With G₀W₀@r2SCAN (with r2SCAN's spin-orbit coupling added), we obtain for SnHgAg2Te3S in Cm, #8 a minimum vertical band gap from one-shot GW with spin-orbit coupling of 0.31 eV and a computed G0W0+SOC direct–fundamental gap difference of 0.03 eV.
With DFT-HSE06, we obtain for ScBiTe3 in P2/m, #10 a computed band gap of 0.84 eV.
With DFT-r2SCAN, we obtain for a (11-2) slab of Al8CoFe2 in C2/m, #12 a work function of 4.46 eV.
With DFT-r2SCAN, we obtain for PrCsO2 in P63/mmc, #194 (remark: 4f moments left out) a magnetization M of 0.00 μB/atom.